Crystal & System & Method & Remark & Result \\
\hline
cubic GaAs & Ti-on-Ga substitution (Ti_Ga), energetically preferred configuration in each charge state & HSE & - & change in formation energy at a hydrostatic volume change of -1.5% (charge +1, Fermi level at the valence band top) 36 meV; change in formation energy at a hydrostatic volume change of +1.5% (charge +1, Fermi level at the valence band top) -34 meV; change in formation energy at -2% biaxial strain in the (001) plane in the most favourable orientation (charge +1, Fermi level at the valence band top) 119 meV; change in formation energy at +2% biaxial strain in the (001) plane in the most favourable orientation (charge +1, Fermi level at the valence band top) 74 meV; change in formation energy at -1% strain under uniaxial stress along [110] in the most favourable orientation (charge +1, Fermi level at the valence band top) 70 meV; change in formation energy at +1% strain under uniaxial stress along [110] in the most favourable orientation (charge +1, Fermi level at the valence band top) 18 meV \\
alpha-Al2O3 & P-on-Al substitution (P_Al), energetically preferred configuration in each charge state & HSE & not checked against measurements & change in formation energy at a hydrostatic volume change of -1.5% (charge +2, Fermi level at the valence band top) -48 meV; change in formation energy at a hydrostatic volume change of +1.5% (charge +2, Fermi level at the valence band top) 43 meV; change in formation energy at -2% biaxial strain in the (001) plane (charge +2, Fermi level at the valence band top) -18 meV; change in formation energy at +2% biaxial strain in the (001) plane (charge +2, Fermi level at the valence band top) 429 meV; change in formation energy at -1% strain under uniaxial stress along [100] (charge +2, Fermi level at the valence band top) -2 meV; change in formation energy at +1% strain under uniaxial stress along [100] (charge +2, Fermi level at the valence band top) 76 meV \\